Formula  Space group  System  Method  Computed bandgap [eV]
Rb2K2BeAs2  -  (11-20) thin film, thickness: approx. 8 Å, indexing: ordered cell, substitution: Mg for outermost Be  SOGGA  0.30
NdSeF  P4/nmm  -  HISS  1.96
Hf2In  P2_1/m, No. 11  -  r²SCAN+D3(BJ)+SOC  0.00
Zr2TaNbGe2  Immm  -  MS-PBEl  0.00